First-principles data

Al₅ZrC₄ (P3m1, trigonal)
functional: PET-OMAD-S (machine-learned potential)
V/N: 12.5 A^3/atom

La2Zn5Al3 (P-4m2), at 3 GPa
functional: HSE06
V/N: 19.5 A^3/atom

MoSr₃O₆ (P2₁/c, monoclinic), at 2 GPa
functional: SevenNet-0 (machine-learned potential)
V/N: 14.9 A^3/atom

Hf₂LaNaO₆ (R3, rhombohedral)
functional: r²SCAN-L
V/N: 13.2 A^3/atom